{"compound": "thallium magnesium fluoride fluoroperovskite", "method": "r²SCAN+U, scaled to measurement", "r²SCAN+U emission energy E_em of Mn²⁺ [eV]": 2.17}
{"compound": "La2MgGeO6", "space_group": "R-3", "method": "r²SCAN+U, scaled to measurement", "r²SCAN+U emission energy E_em of Mn²⁺ [eV]": 1.64}
{"compound": "RbCd2Cl5", "space_group": "Cmcm", "method": "r²SCAN+U, scaled to measurement", "r²SCAN+U emission energy E_em of Mn²⁺ [eV]": 2.03}
{"compound": "Ba2MgTeO6", "space_group": "Fm-3m", "system": "ion: Mn2+", "method": "r²SCAN+U, scaled to measurement", "r²SCAN+U emission energy E_em of Mn²⁺ [eV]": 2.158}
{"compound": "orthorhombic KMg4(PO4)3", "space_group": "Pnnm, orthorhombic", "method": "r²SCAN+U, scaled to measurement", "r²SCAN+U emission energy E_em of Mn²⁺ [eV]": 1.98}
{"compound": "orthorhombic Ba6Mg7F26", "space_group": "Immm, orthorhombic", "method": "r²SCAN+U, scaled to measurement", "r²SCAN+U emission energy E_em of Mn²⁺ [eV]": 1.95}
{"compound": "Mg2ZnS3", "space_group": "Cc", "method": "r²SCAN+U, scaled to measurement", "r²SCAN+U emission energy E_em of Mn²⁺ [eV]": 2.30}
{"compound": "BaMg2O3", "space_group": "Cmc21", "method": "r²SCAN+U, scaled to measurement", "r²SCAN+U emission energy E_em of Mn²⁺ [eV]": 2.32}